Calculated properties

## ZrTiN [Pmn21, orthorhombic]
DFT (LDA) results
volume: 14 Å³/atom

## FeBC [P63mc, hexagonal]
DFT-PBE results
volume: 8 Å³/atom